Within RPBE//rev-vdW-DF2, RhI* → Rh* + I* on Rh(111) (remark: this method puts whole depositions too far uphill) is found to have a reaction energy for separately adsorbed reactants and products of 0.04 eV. Within scalar-relativistic r²SCAN, an isolated pair of neutral O and Tl atoms (lowest electronic state found) is found to have an energy of the HOMO with the atoms 0.5 Å apart of -3.64 eV, an energy of the HOMO with the atoms 0.6 Å apart of -3.46 eV, an energy of the HOMO with the atoms 0.7 Å apart of -2.93 eV, an energy of the HOMO with the atoms 0.8 Å apart of -1.82 eV, an energy of the HOMO with the atoms 0.9 Å apart of -1.92 eV and an energy of the HOMO with the atoms 1 Å apart of -2.00 eV. Within r2SCAN, an O atom (bonded to 1 In and 1 Ga at 1.79 to 2.06 Å) in amorphous phase of In-Ga-Zn-O with 2:3:1 cation stoichiometry (defect-free, melt-quenched sample 2) (remark: such values missed their lab check; a learned potential made the glass; the sign means little, as η is near 1) is found to have an oxygen-17 quadrupolar coupling C_Q of -5.71 MHz and an asymmetry parameter of the nuclear quadrupole interaction of 0.92. The C–As complex (C(Si)–As(Si)) in alpha-quartz O2Si (P3221) (charge 0, spin 1/2, about C1 symmetry, nucleus: O with 1 C at 1.39 Å and 1 Si at 1.66 Å, 3.94 Å from the atom with the most spin) was studied in r²SCAN on HSE06 geometries (remark: this charge is never the stable one), where its ¹⁷O quadrupolar coupling constant C_Q equals -9.66 MHz and its integrated spin magnetization in the atom's Voronoi volume equals 0.040 electrons. An interstitial W atom in 4H-CSi was studied in r2SCAN, where its W–C nearest-neighbour bond length for charge +4 equals 1.87 Å, its W–C nearest-neighbour bond length for charge +3 equals 1.99 Å, its W–C nearest-neighbour bond length for charge +2 equals 2.09 Å, its W–C nearest-neighbour bond length for charge +1 equals 2.19 Å and its W–C nearest-neighbour bond length for charge 0 equals 2.20 Å. Within r²SCAN+rVV10//rev-vdW-DF2, the CCHCHCC adsorbate on Mo(110) (remark: the same calculation in rev-vdW-DF2 missed its lab check) is found to have a ΔE_form (ref. CH4(g) and H2(g)) of 4.49 eV. The reaction LaI2* + F* + SiI4(g) → LaI3* + SiFI3(g) at a top La atom (originally bonded to 9 F) on (0001) LaF3 (cell area 1.33 nm²) was studied in HSE06-D3(BJ)//r²SCAN+rVV10 (remark: not checked against measurements), where its reaction energy of ligand uptake equals -0.75 eV. Within r²SCAN+rVV10, ZrCl4 on clean InP(110) (coverage 0.68 × 10¹⁴ cm⁻², molecular state) (remark: this method missed its lab check) is found to have an adsorption energy (negative if bound) of -1.53 eV.